At the PBEsol+DMFT level, NbRuCo4 in F-43m shows a maximum PM-phase persistent d-shell moment of 0.513 μB, a largest instantaneous d-shell magnetic moment of 1.741 μB and a quasiparticle mass enhancement 1/Z of 1.681.